| crystal | system | functional | remark | substrate deformation energy E_def,sub [eV] | E_def(adsorbate) [eV] | ΔE_int of the deformed adsorbate and slab [eV] | nonlocal dispersion contribution to the adsorption energy [eV] | ΔE_ZPE on adsorption [eV] | highest harmonic wavenumber of the adsorbate [cm⁻¹] |
|---|---|---|---|---|---|---|---|---|---|
| MoO2Cl2 on (2×1) Si0.5Ge0.5(100) with the dimer dangling bonds saturated by chlorine, one Cl per dimer atom | molecularly adsorbed at 0.82 per nm² | r2SCAN+rVV10 | one random arrangement of the alloy; at best metastable, as a reacted form is lower in r2SCAN+rVV10 | 0.17 | 0.05 | -0.61 | -0.36 | 0.02 | 1027 |